Relaxed structures from a DFT study of Pd on C's site in C (Fd-3m)

They can include metastable forms and reference structures, such as a clean host or a free molecule. Learned potentials proposed many of the starting structures, and made any amorphous part.

A periodic cell (C255Pd, net moment 2 μB), relaxed in r2SCAN:
256
Lattice="-7.1201 7.1201 7.1201 7.1201 -7.1201 7.1201 7.1201 7.1201 -7.1201" pbc="T T T"
C 6.226 6.227 -6.224
C 7.114 5.343 -5.339
C 5.339 7.119 -5.336
C 6.228 4.449 -4.448
C 4.451 6.23 -4.447
C 3.563 3.561 -3.558
C 7.117 3.56 -3.56
C 5.34 5.34 -3.559
C 3.565 7.126 -3.558
C 2.678 2.674 -2.666
C 6.229 2.669 -2.67
C 4.452 4.451 -2.669
C 8.006 4.451 -2.673
C 2.683 6.243 -2.67
C 6.229 6.23 -2.671
C 4.451 8.013 -2.672
C 3.563 1.782 -1.779
C 7.117 1.779 -1.78
C 1.801 3.571 -1.769
C 5.341 3.558 -1.782
C 8.899 3.557 -1.783
C 3.566 5.345 -1.779
C 7.119 5.337 -1.783
C 1.783 7.126 -1.781
C 5.34 7.121 -1.782
C 3.558 8.902 -1.784
C 10.643 1.751 -1.743
C 2.675 0.894 -0.886
C 6.228 0.891 -0.89
C 9.754 0.881 -0.855
C 4.452 2.671 -0.889
C 8.006 2.667 -0.889
C 6.23 4.444 -0.896
C 2.681 4.456 -0.884
C 0.895 6.24 -0.885
C 4.452 6.23 -0.893
C 2.666 8.014 -0.896
C 0.935 2.673 -0.845
C -0.001 0 0.004
C 3.56 0.006 -0.004
C 7.114 0.001 0.003
C 10.672 -0.013 0.019
C 1.803 1.784 0.024
C 5.34 1.781 0.001
C 8.883 1.776 0.017
C 0.011 3.567 0.019
C 3.566 3.561 0.005
C 7.119 3.557 -0.002
C 1.784 5.344 0.005
C 5.341 5.329 -0.011
C -0.002 7.125 0.003
C 3.559 7.122 -0.004
C 1.756 8.904 -0.024
C 2.625 9.793 0.844
C 2.664 -0.88 0.885
C 6.226 -0.884 0.887
C 9.784 -0.896 0.901
C 0.892 0.892 0.896
C 4.451 0.892 0.891
C 8 0.89 0.9
C 11.567 0.886 0.897
C -0.887 2.672 0.897
C 2.683 2.67 0.904
C 6.229 2.669 0.891
C 9.788 2.667 0.893
C 4.452 4.447 0.891
C 8.013 4.444 0.887
C 0.895 4.455 0.901
C -0.891 6.239 0.9
C 2.671 6.232 0.893
C 6.232 6.205 0.865
C 0.883 8.013 0.887
C 4.445 8.015 0.877
C 0.879 11.575 0.885
C 3.512 8.921 1.726
C 3.552 -1.762 1.768
C 7.119 -1.776 1.781
C 10.68 -1.784 1.787
C 1.776 0.005 1.781
C 5.339 0.003 1.78
C 8.896 0.001 1.785
C 0 1.78 1.784
C 3.565 1.781 1.787
C 7.115 1.779 1.784
C 10.679 1.779 1.782
C -1.78 3.56 1.782
C 1.783 3.559 1.787
C 5.34 3.558 1.781
C 8.901 3.557 1.78
C -0.002 5.343 1.785
C 3.559 5.336 1.782
C 7.124 5.329 1.775
C -1.78 7.124 1.784
C 1.775 7.12 1.781
C 5.347 7.094 1.755
C -0.004 8.9 1.78
C -1.782 10.673 1.787
C 1.76 10.687 1.768
C 6.229 -2.658 2.67
C 9.795 -2.667 2.674
C 2.634 -2.635 2.661
C 0.88 -0.881 2.671
C 4.447 -0.884 2.667
C 8.012 -0.884 2.673
C -0.893 0.891 2.672
C 2.67 0.891 2.672
C 6.227 0.892 2.672
C 9.79 0.891 2.672
C -2.67 2.669 2.671
C 0.889 2.668 2.673
C 4.451 2.668 2.673
C 8.009 2.669 2.67
C -0.892 4.449 2.672
C 2.666 4.444 2.674
C 6.23 4.445 2.669
C -2.67 6.23 2.67
C 0.883 6.227 2.673
C 4.445 6.216 2.676
C -0.893 8.012 2.672
C 2.657 8.01 2.67
C -2.669 9.788 2.673
C 0.883 9.792 2.667
C 3.522 -3.524 3.532
C 7.173 -3.513 3.582
C 1.762 -1.764 3.556
C 5.342 -1.773 3.558
C 8.923 -1.757 3.564
C -0.005 0.004 3.56
C 3.559 0.002 3.56
C 7.12 0.003 3.561
C -1.782 1.78 3.56
C 1.779 1.779 3.561
C 5.339 1.78 3.561
C 8.899 1.781 3.559
C -3.559 3.558 3.558
C -0.007 3.553 3.562
C 3.558 3.556 3.563
C 7.118 3.558 3.559
C -1.782 5.34 3.559
C 1.756 5.316 3.564
C 5.337 5.331 3.562
C -3.559 7.121 3.559
C -0.004 7.119 3.561
C 3.512 7.066 3.582
C -1.781 8.9 3.561
C 1.772 8.897 3.558
C 4.456 -2.662 4.443
C 2.668 -0.888 4.448
C 0.889 0.89 4.449
C 4.45 0.89 4.45
C 8.009 0.892 4.449
C -0.894 2.668 4.449
C 6.226 2.668 4.448
C 9.788 2.671 4.447
C 8.009 4.447 4.447
C -2.672 4.451 4.447
C -4.448 6.23 4.447
C -0.894 6.23 4.449
C -2.669 8.013 4.448
C 2.661 9.783 4.443
C 8.055 -2.626 4.453
C 6.233 -0.884 4.452
C 2.668 2.667 4.451
C 0.876 4.436 4.45
C 4.445 4.441 4.454
C 2.625 6.184 4.454
C 6.224 6.216 4.454
C 0.883 8.006 4.452
C 6.457 -4.263 4.637
C 4.262 7.782 4.637
C 3.562 -1.78 5.337
C 7.131 -1.762 5.348
C 1.781 -0.001 5.337
C 5.34 0.002 5.34
C -0.002 1.778 5.338
C 3.561 1.778 5.338
C 7.113 1.781 5.334
C -1.783 3.561 5.336
C 1.774 3.553 5.341
C 5.337 3.556 5.341
C 8.894 3.561 5.333
C -3.562 5.345 5.333
C -0.007 5.336 5.339
C 7.117 5.336 5.34
C -5.337 7.122 5.34
C -1.782 7.126 5.334
C 1.76 7.108 5.348
C 7.173 -5.319 5.388
C 5.368 -3.524 5.377
C 3.548 5.318 5.351
C 5.318 7.066 5.388
C 6.229 -6.23 6.242
C 4.456 -4.458 6.238
C 2.673 -2.674 6.226
C 0.893 -0.894 6.224
C 4.452 -0.888 6.231
C -0.89 0.889 6.225
C 2.675 0.889 6.224
C 6.228 0.891 6.23
C -2.675 2.674 6.222
C 0.889 2.667 6.227
C 4.448 2.667 6.231
C 7.996 2.67 6.217
C 2.663 4.438 6.237
C 6.225 4.444 6.234
C -4.457 4.456 6.218
C -0.895 4.453 6.224
C -2.671 6.243 6.217
C 0.879 6.224 6.235
C 6.238 -2.635 6.265
C 4.446 6.184 6.275
C 5.342 -5.343 7.127
C 3.562 -3.563 7.12
C 1.783 -1.784 7.117
C 5.343 -1.764 7.137
C 0.004 -0.005 7.11
C 3.562 -0.001 7.118
C -1.783 1.782 7.112
C 1.79 1.778 7.109
C 5.338 1.779 7.121
C -3.572 3.571 7.098
C -0.003 3.56 7.116
C 3.558 3.553 7.125
C 7.113 3.559 7.116
C -5.345 5.344 7.116
C 1.775 5.335 7.125
C 5.335 5.316 7.144
C -1.785 5.363 7.096
C 4.452 -2.669 8.013
C 2.675 -0.894 8.007
C 0.914 0.887 7.985
C 4.45 0.89 8.011
C -0.896 2.673 7.997
C 2.672 2.667 8.011
C 6.226 2.668 8.011
C 0.886 4.448 8.013
C 4.449 4.436 8.024
C -2.674 4.494 7.964
C -1.802 3.607 8.846
C 3.562 -1.783 8.9
C 1.79 -0.005 8.895
C 0.024 1.772 8.875
C 3.561 1.778 8.901
C 1.783 3.56 8.902
C -2.858 2.857 9.563
C -0.761 0.759 9.66
C 2.675 -2.676 9.79
C 0.914 -0.915 9.788
C 2.674 0.889 9.789
C 0.902 2.673 9.796
C 1.79 -1.791 10.678
C 0.024 -0.026 10.672
Pd -1.83 1.829 10.729
C 1.787 1.782 10.682
C 0.902 0.895 11.574
C 0.886 -0.888 13.349

A periodic cell (C255Pd, charge -1, net moment 3 μB), relaxed in r2SCAN:
256
Lattice="-7.1201 7.1201 7.1201 7.1201 -7.1201 7.1201 7.1201 7.1201 -7.1201" pbc="T T T"
C 6.226 6.228 -6.225
C 7.113 5.344 -5.339
C 5.338 7.12 -5.337
C 6.227 4.45 -4.449
C 4.45 6.23 -4.448
C 3.561 3.56 -3.558
C 7.117 3.56 -3.561
C 5.339 5.34 -3.56
C 3.565 7.126 -3.558
C 2.675 2.672 -2.667
C 4.451 4.45 -2.67
C 8.005 4.452 -2.673
C 2.681 6.242 -2.67
C 6.228 6.23 -2.671
C 4.451 8.012 -2.671
C 3.561 1.781 -1.78
C 7.117 1.779 -1.78
C 1.796 3.569 -1.771
C 5.34 3.554 -1.785
C 8.897 3.558 -1.782
C 3.565 5.344 -1.78
C 7.119 5.336 -1.785
C 1.783 7.126 -1.78
C 5.34 7.12 -1.782
C 3.559 8.901 -1.782
C 10.638 1.755 -1.739
C 2.673 0.893 -0.887
C 6.227 0.891 -0.89
C 9.75 0.889 -0.85
C 0.928 2.671 -0.85
C 4.451 2.669 -0.89
C 8.005 2.667 -0.887
C 6.228 4.438 -0.901
C 2.679 4.455 -0.885
C 0.894 6.24 -0.885
C 4.452 6.228 -0.894
C 2.667 8.013 -0.894
C -0.003 0.002 0.002
C 3.559 0.006 -0.003
C 7.113 0 0.004
C 10.67 -0.009 0.018
C 1.8 1.784 0.021
C 5.339 1.78 0
C 8.878 1.775 0.021
C 0.008 3.569 0.018
C 3.565 3.56 0.004
C 7.119 3.554 -0.003
C 1.783 5.344 0.005
C 5.344 5.319 -0.02
C -0.001 7.126 0.004
C 3.561 7.122 -0.001
C 1.758 8.905 -0.02
C 2.664 -0.88 0.886
C 6.226 -0.886 0.888
C 9.784 -0.895 0.9
C 0.891 0.893 0.895
C 4.45 0.892 0.891
C 7.997 0.891 0.902
C 11.567 0.888 0.896
C -0.889 2.672 0.896
C 2.681 2.669 0.902
C 6.228 2.668 0.891
C 9.787 2.667 0.895
C 4.452 4.446 0.888
C 8.014 4.44 0.886
C 0.894 4.455 0.9
C -0.892 6.242 0.902
C 2.672 6.233 0.893
C 6.23 6.191 0.851
C 0.884 8.013 0.888
C 4.451 8.012 0.882
C 2.63 9.791 0.851
C 0.879 11.575 0.886
C 5.364 7.079 1.74
C 3.518 8.925 1.74
C 3.55 -1.763 1.772
C 7.117 -1.778 1.783
C 10.679 -1.784 1.786
C 1.775 0.006 1.781
C 5.338 0.002 1.78
C 8.895 0 1.786
C -0.001 1.781 1.783
C 3.565 1.781 1.786
C 7.113 1.778 1.786
C 10.679 1.779 1.783
C -1.78 3.56 1.783
C 1.783 3.56 1.786
C 5.34 3.558 1.78
C 8.903 3.554 1.781
C -0.001 5.344 1.786
C 3.561 5.338 1.783
C 7.128 5.323 1.772
C -1.78 7.126 1.786
C 1.777 7.122 1.783
C -0.004 8.901 1.78
C -1.783 10.674 1.786
C 1.761 10.689 1.772
C 6.227 -2.662 2.673
C 9.793 -2.668 2.674
C 2.63 -2.631 2.669
C 0.877 -0.878 2.671
C 4.447 -0.884 2.668
C 8.011 -0.886 2.674
C -0.893 0.892 2.672
C 2.669 0.892 2.671
C 6.227 0.891 2.673
C 9.789 0.891 2.672
C -2.669 2.668 2.672
C 0.889 2.669 2.672
C 4.451 2.669 2.673
C 8.009 2.668 2.671
C -0.892 4.45 2.672
C 2.667 4.446 2.674
C 6.231 4.444 2.668
C -2.669 6.23 2.671
C 0.884 6.228 2.674
C 4.451 6.221 2.673
C -0.893 8.012 2.673
C 2.66 8.012 2.673
C -2.67 9.788 2.673
C 0.883 9.792 2.668
C 3.518 -3.519 3.536
C 7.16 -3.519 3.585
C 1.758 -1.759 3.556
C 5.339 -1.775 3.56
C 8.92 -1.759 3.565
C -0.007 0.006 3.559
C 3.559 0.002 3.559
C 7.119 0.002 3.562
C -1.781 1.78 3.56
C 1.779 1.78 3.56
C 5.339 1.78 3.56
C 8.899 1.78 3.56
C -3.556 3.554 3.559
C -0.007 3.554 3.562
C 3.559 3.558 3.562
C 7.119 3.558 3.559
C -1.781 5.34 3.56
C 1.758 5.319 3.565
C 5.339 5.335 3.56
C -3.559 7.12 3.559
C -0.004 7.12 3.562
C 3.518 7.079 3.585
C -1.781 8.9 3.56
C 1.774 8.9 3.56
Pd 5.339 8.9 3.561
C 4.451 -2.662 4.448
C 2.667 -0.886 4.447
C 0.889 0.891 4.449
C 4.451 0.891 4.448
C 8.009 0.892 4.45
C -0.893 2.668 4.449
C 2.669 2.668 4.45
C 6.227 2.669 4.448
C 9.789 2.669 4.449
C -2.67 4.45 4.449
C 0.877 4.438 4.45
C 8.011 4.446 4.447
C -4.447 6.228 4.447
C -0.893 6.23 4.45
C 6.227 6.221 4.448
C -2.67 8.012 4.448
C -0.893 9.788 4.448
C 2.66 9.788 4.448
C 8.048 -2.631 4.452
C 6.231 -0.884 4.453
C 4.447 4.444 4.453
C 2.63 6.191 4.452
C 0.883 8.008 4.453
C 6.42 -4.259 4.641
C 4.258 7.819 4.642
C 3.561 -1.778 5.338
C 7.128 -1.763 5.349
C 1.783 0 5.335
C 5.34 0.002 5.341
C -0.001 1.779 5.338
C 3.565 1.778 5.335
C 7.113 1.781 5.335
C -1.782 3.56 5.338
C 1.775 3.554 5.34
C 5.338 3.558 5.341
C 8.895 3.56 5.335
C -3.561 5.344 5.335
C -0.007 5.336 5.34
C 3.55 5.323 5.349
C 7.117 5.338 5.338
C -5.339 7.122 5.338
C -1.783 7.126 5.335
C 1.761 7.111 5.349
C 7.16 -5.315 5.381
C 5.364 -3.519 5.381
C 5.314 7.079 5.381
C 6.227 -6.228 6.239
C 4.451 -4.452 6.239
C 2.672 -2.673 6.227
C 0.894 -0.895 6.221
C 4.452 -0.886 6.233
C -0.889 0.888 6.225
C 2.681 0.891 6.219
C 6.228 0.892 6.23
C -2.673 2.672 6.225
C 0.891 2.667 6.226
C 4.45 2.668 6.23
C 7.997 2.669 6.219
C 2.664 4.44 6.235
C 6.226 4.446 6.233
C -4.456 4.455 6.221
C -0.894 4.452 6.226
C -2.67 6.242 6.219
C 0.879 6.225 6.235
C 6.23 -2.631 6.27
C 4.448 6.191 6.27
C 5.339 -5.34 7.126
C 3.561 -3.563 7.122
C 1.783 -1.785 7.116
C 5.344 -1.759 7.141
C 0.008 -0.009 7.103
C 3.565 0 7.117
C -1.781 1.78 7.115
C 1.8 1.775 7.1
C 5.339 1.78 7.121
C -3.57 3.569 7.103
C -0.003 3.558 7.119
C 3.559 3.554 7.124
C 7.113 3.56 7.117
C -5.346 5.344 7.116
C 1.774 5.336 7.125
C 5.334 5.319 7.141
C -1.786 5.361 7.1
C 4.452 -2.668 8.015
C 2.679 -0.895 8.006
C 0.928 0.889 7.971
C 4.451 0.891 8.011
C -0.893 2.668 8.002
C 2.673 2.667 8.008
C 6.227 2.669 8.011
C 0.886 4.447 8.014
C 4.45 4.438 8.022
C -2.673 4.489 7.971
C 3.565 -1.784 8.901
C 1.796 -0.009 8.892
C 0.04 1.755 8.86
C 3.561 1.779 8.9
C -1.806 3.601 8.86
C 1.781 3.558 8.903
C -0.7 0.699 9.6
C -2.862 2.861 9.599
C 2.681 -2.682 9.791
C 0.928 -0.929 9.789
C 2.675 0.888 9.788
C 0.897 2.668 9.793
C 1.8 -1.801 10.676
C 0.04 -0.041 10.656
C 1.784 1.78 10.681
C 0.898 0.892 11.568
C 0.886 -0.887 13.348
